DFT results

formula, space group, functional, result, experiment
HfSnO4, No. 65, "the study of doping limits (r2SCAN, against HSE06's band edges)", CBM energy minus n-type Fermi-level pinning energy -0.45 eV; p-type doping limit above the VBM 0.67 eV, -
TaBe3 (0001), No. 166, "BEEF-vdW, on RPBE's structures", O adsorption energy (BEEF-vdW) -2.34 eV, -
B2 MnNi, -, r2SCAN, computed electronic band gap 0.0 eV, "MnNi (L1_0, P4/mmm): band gap = 0 eV (a metal, no gap)"
Ni5Rh6, No. 2, r2SCAN+rVV10, degree of elongation of the equilibrium particle shape 1.01; degree of flatness of the equilibrium particle shape 1; Wulff-shape surface energy Σγ_hkl A_hkl/ΣA_hkl 2.527 J m⁻²; ΔE_f (5 nm particle) 0.294 eV atom⁻¹, -
GdCuO2, No. 166, r2SCAN+U+rVV10, average volume per atom 16 Å³/atom, -
MgHf (001), No. 129, RPBE, non-dissociative H2O adsorption energy with the RPBE functional -0.38 eV, -
Ag5TlIn7, No. 44, r2SCAN, shear modulus μ 20 GPa; Young's modulus (Y) 55 GPa, -
BaAuGa2Ge, No. 107, r2SCAN, bulk modulus 63 GPa, -